At the rev-vdW-DF2 level, the band of the Si-B stretch of BH3 bonded to Si (one mode per cell) at the reacting site after the step B2H6(g) → BH3* + BH3(g) (at two neighbouring top atoms (bare Si and bare Si)) on otherwise H-covered Si(111) (1.2 nm² cell) (remark: not checked against measurements; the product may have lower forms) shows an IR intensity per cell from the dynamic dipole normal to the surface of 2.3 km/mol.
According to rev-vdW-DF2, Al at the coincidence interface between Rh(111) and bilayer graphene (one solute atom per 0.81 nm², matched at 13:16 surface cells, rotated by 13.9°, graphene strained by -1.6% and -1.6%) (remark: the same calculation in r2SCAN missed its lab check; an idealized interface, with no sites tried inside the graphene) has a Rice-Wang strengthening energy per solute atom (positive = strengthening, negative = embrittling), solute remaining on the Rh surface of -0.04 eV.
At the HSE06-D3(BJ)//r2SCAN+rVV10 level, the reaction N2H4(g) → N2H3* + H* (dissociative adsorption; N2H3 goes to the Al atom and H to the N atom) at two top atoms that face each other across a trough (bare Al and bare N) on clean (10-10) surface of AlN (1.23 nm² supercell) (remark: r2SCAN+rVV10 missed its lab check on barriers) shows an E_act (adsorbed reactants → TS) of 0.09 eV, a ΔETS (vs. separated reactants) of -2.61 eV and an Ea,rev of 0.71 eV.
At the rev-vdW-DF2 level, HCOOH* → CHOH* + O* on Rh(111) with 1.3 hfac ligands per nm² preadsorbed (1.57 nm² cell, hfac: hexafluoroacetylacetonate) (remark: not checked against measurements) shows a reaction energy relative to isolated adsorbed species, without coadsorbate interactions of 0.16 eV.
At the r2SCAN+rVV10 level, the etch step (*Ge)GeCl3 + *Ge-Cl → *Ge-*Ge + GeCl4(g), where the two that stay were already bonded before the step (GeCl4 leaving, with a neighbour's Cl; once the site has reacted with 2 HCl) on Ge(111), with one Cl on each top Ge atom (1.25 nm² cell) (remark: this method missed its lab check on barriers; includes the strain of a crowded layer; its electronic state is in doubt) shows an activation energy of 0.40 eV and an effective barrier including desorption, defined as the largest rise from any state to a later state of 0.47 eV.
At the ωB97M-V//r2SCAN+rVV10 level, SiH2Cl2 on fluorinated α-Al2O3(0001) (5.1 terminal and 5.1 bridging F per nm²) (non-dissociative adsorption, θ = 0.73 nm⁻²) (remark: not checked against measurements; at best metastable, as a reacted form is lower in r2SCAN+rVV10) shows an adsorption energy, negative when adsorption is favourable of -0.52 eV.
At the r2SCAN + T-matrix level, phosphorus at an interstitial site (P_i) in c-boron nitride (in the q = +1 charge state) (remark: not checked against measurements; the defect's scattering is probably a little low; a charged defect's resonance can depend on the cell's size) shows a frequency of the lowest phonon-scattering resonance, sharp or broad, determined from scattering phase shifts of 6.2 THz.
According to r2SCAN+rVV10, the band of the antisymmetric deformation of CH3 bonded to N (2 modes per cell) at the reacting site after the step NMe2* → NMe* + CH3* (earlier: NMe2 is adsorbed alone) on bare (0001)-oriented Ru (cell area 1.0 nm²) (remark: such values missed their lab check in r2SCAN+rVV10; the product may have lower forms) has an intensity-weighted band center in the harmonic approximation of 1450 cm^-1 and a harmonic vibrational frequency upon H-to-D isotopic substitution of 1044 cm^-1.
According to optB86b-vdW on r2SCAN geometries, gallium diffusion by exchange with a vacancy in tantalum(III) nitride (TaN) (P-6m2) (N-site substitutional–vacancy pair, vacancy also on the N site) (remark: the same calculation in r2SCAN missed its lab check; may not be converged with the cell's size) has an activation energy for diffusion with a frozen-in vacancy concentration of 3.04 eV.
At the LAK on r2SCAN geometries level, a Zn atom (bonded to 5 O; 2.63 Å from the defect) at interstitial H (charge -1; as a hydroxyl; nearest metals In at 2.6 Å, Zn at 2.6 Å, Zn at 2.6 Å, In at 2.7 Å and In at 2.8 Å) in a-In–Ga–Zn–O with cation ratio In:Ga:Zn = 2:1:2 (remark: such values missed their lab check; a learned potential made the glass; it may ionize in a larger cell; metals trap two of the electrons, and in HSE06 such forms are almost never as stable as charge +1) shows a QCC C_Q for Zn-67 of 14.3 MHz.
According to r2SCAN+rVV10//rev-vdW-DF2, the reaction Al(CH3)F2* → AlF2* + CH3* on Pt(111) (remark: the same calculation in rev-vdW-DF2 missed its lab check; a bond is so stretched that an adsorbate may be little more than its pieces) has an intrinsic activation energy of the surface step, from the adsorbed reactant of 0.10 eV.
At the HISS level, tin incorporated on the hafnium sublattice (Sn_Hf) in hafnium(IV) silicate (HfSiO4) (I41/amd) (spin state with total moment 1 μB for defect charge +1 and 0 μB for defect charge 0) (remark: such barriers missed their lab check, and real ones can be far lower) shows an Eb,p (classical, CC diagram, q = 0 before capture) of 0.18 eV.